Simulation summary

r²SCAN run on beta-Nb2C (P-31m), La substituting for Nb, 5.56% La finished: density of states within about 0.4 eV of the Fermi energy = 0.537 states/eV per atom
HSE run on SrSi2-type barium disilicide, Mg-on-Si substitution, 1 of 16 replaced (remark: doubtful: it includes the strain energy of another functional's geometry) finished: substitution energy = 0.52 eV
GGA-PBEsol run on CoCu2Al4 (R-3m), neutral Al-on-Cu antisite, 28-atom cell, from the pure elements finished: ΔE_f = 0.41 eV
r²SCAN run on KS5Ta (P21/c), neutral K vacancy (9-fold site), 56-atom supercell, referenced to the pure elements finished: ΔE_f = 3.82 eV
HISS run on AlBi2O6Sc (P21/c) finished: theoretical maximum gap around the Fermi energy = 4.282 eV, theoretical energy gap between occupied and unoccupied states = 4.282 eV
r²SCAN run on (0 1 0)-oriented KN4Rb surface (C2/m), film 8.9 angstroms in thickness finished: work function = 1.15 eV
PET-OMAD-S (machine-learned potential) run on Ga2Al4N3As3 (P3m1), neutral As-on-N antisite (next to 4 Al), 36-atom cell, from the pure elements finished: ΔE_f = 1.06 eV
LDA run on Rh2CuAl8 (C2/m), (010) surface, 20.4 Å film (remark: doubtful: it includes the strain energy of another functional's geometry) finished: surface energy = 1.32 J m-2
r2SCAN+SOC run on BaCa3Pd (I4mm), (100) surface, 11.4 Å film (remark: doubtful: it includes the strain energy of another functional's geometry) finished: surface energy = 0.47 J m-2
BLYP run on (0 1 0)-oriented HfPdSb surface (Pnma), film 4.4 angstroms in thickness finished: work function = 3.75 eV
LDA run on CrGaSe3 (Cmc21), sheet, 1 layer finished: magnetic moment per atom = 0.60 μB/atom
HISS run on Li2PbF6 (lithium hexafluoroplumbate) (P-31m), (11-20) slab, film 7.6 angstroms in thickness finished: theoretical band gap = 2.98 eV
r²SCAN run on (10-10)-oriented Ti5V7 surface (P-3m1), film 4.3 angstroms in thickness finished: surface energy = 2.15 J m-2
r²SCAN run on InGa3P3Sb (Pmm2), neutral Ga interstitial, 32-atom cell finished: theoretical maximum gap around the Fermi energy = 0.390 eV, theoretical energy gap between occupied and unoccupied states = 0.000 eV
HSE run on Mg3RhCu2 (P4/mmm), (110) surface, 6.6 Å film (remark: doubtful) finished: density of states within about 0.2 eV of the Fermi energy = 0.223 states/eV per atom
HSE run on Al3AsInP3 (P1), Sn-on-Al substitution (site 2 of 3), 1 of 12 replaced (remark: doubtful: it includes the strain energy of another functional's geometry) finished: substitution energy = 2.44 eV
GAM run on wurtzite GaN (P63mc), Zr substituting for Ga, 1 in 18 finished: theoretical maximum gap around the Fermi energy = 1.747 eV, theoretical energy gap between occupied and unoccupied states = 0.000 eV; vs measured: undoped GaN (wurtzite, P63mc): band gap 3.4 eV (at Γ)
HSE run on Cd3Se2Te (P31m), Sb-on-Cd substitution (next to 4 Se), 1 of 18 replaced finished: theoretical energy gap between occupied and unoccupied states = 0.740 eV, net spin magnetic moment per cell = 1 Bohr magnetons, maximum spin magnetic moment on a single atom = 0.512 Bohr magnetons
DD-RSH-CAM run on Cd5STe6Zn2 (P1) finished: theoretical maximum gap around the Fermi energy = 1.676 eV, theoretical energy gap between occupied and unoccupied states = 1.676 eV
GGA-PBEsol run on Al3InN4 (Amm2) finished: volume = 12.1 Å3/atom
LDA run on Al2C4TaTi5 (P-3m1), neutral Ta vacancy, 48-atom supercell, referenced to the pure elements (remark: doubtful: it includes the strain energy of another functional's geometry) finished: ΔE_f = 6.70 eV
PBEsol+DMFT run on TiVO4 (Pmc21), Fe substituting for V, 1 in 4 finished: maximum long-time d-shell magnetic moment in the paramagnetic phase = 4.618 Bohr magnetons, largest instantaneous d-shell moment m_inst = 4.660 Bohr magnetons
r2SCAN+rVV10 run on FeLaMnSi2 (I-4m2) finished: density of states within about 0.4 eV of the Fermi energy = 0.653 states/eV per atom, spin polarisation near the Fermi level = -34.62 %, maximum spin magnetic moment on a single atom = 3.576 Bohr magnetons
HSE run on As5Ga6Sb (Pm), neutral As vacancy (site 2 of 5), 48-atom supercell, referenced to the pure elements (remark: doubtful: it includes the strain energy of another functional's geometry) finished: ΔE_f = 3.76 eV
GGA-PBEsol run on (0 0 1)-oriented AgSr2 surface (C2/m), film 15.0 angstroms in thickness finished: surface energy = 0.50 J m-2
r²SCAN run on Pd7Pt5 (Cm), Ag-on-Pd substitution (site 4 of 7), 1 of 21 replaced finished: substitution energy = 0.13 eV
GGA-PBEsol run on AgCuPd4 (P-1) finished: lattice constant a = 3.899 Å, cell parameter along the b axis = 4.732 Å, lattice constant c = 5.428 Å, crystal density = 11.47 g/cm3, mean nearest-neighbor separation = 2.679 Å, average distance from Pd to its 12 nearest neighbors = 2.732 Å
LDA run on Pd5AuAl6 (P2/m), neutral Au-on-Pd antisite (site 2 of 3), 24-atom cell, from the pure elements (remark: doubtful: it includes the strain energy of another functional's geometry) finished: ΔE_f = 0.92 eV
HISS+SOC run on (0 0 1)-oriented Na4O5U surface (I4/m), film 9.2 angstroms in thickness finished: theoretical minimum direct band gap = 4.288 eV
GGA-PBEsol run on (1 1 0)-oriented Al3Fe2Ir surface (P4/mmm), film 6.2 angstroms in thickness finished: surface energy = 2.37 J m-2
r2SCAN+rVV10+SOC run on Bi2Te3-type indium(III) telluride finished: density of states within about 0.4 eV of the Fermi energy = 0.285 states/eV per atom
PET-OMAD-S (machine-learned potential) run on Sr3AuIn3Ge2 (P-62m) finished: formation energy from the elements = -0.59 eV atom⁻¹